a polycrystalline fluorite CoSi2 interconnect line with a 0.5 nm nonconducting liner, trench twice as deep as wide, 295 K, diffuse walls, grains as long as the conductor is wide / PBEsol + a Boltzmann-Landauer line model (remark: not checked against measurements; some of the line model's inputs missed their lab checks; the grain boundaries' resistance may not be converged; a grain boundary is taken without spin, though a magnetic state lies lower; the grain boundaries' resistance may depend on the cell) / resistance per length (8 nm wide trench): 4600 Ω/μm / resistance per length (10 nm wide trench): 2330 Ω/μm / resistance per length (15 nm wide trench): 711 Ω/μm / resistance per length (20 nm wide trench): 319 Ω/μm / resistance per length (50 nm wide trench): 30.1 Ω/μm
polycrystalline fcc Au interconnect line with no liner, aspect ratio 2, 295 K, diffuse walls, grain length = line width / PBEsol + a Boltzmann-Landauer line model (remark: not checked against measurements; some of the line model's inputs missed their lab checks; the grain boundaries' resistance may not be converged; the grain boundaries' resistance may depend on the cell) / resistance per length (8 nm wide trench): 1020 Ω/μm / resistance per length (10 nm wide trench): 549 Ω/μm / resistance per length (15 nm wide trench): 180 Ω/μm / resistance per length (20 nm wide trench): 83.0 Ω/μm / resistance per length (50 nm wide trench): 8.03 Ω/μm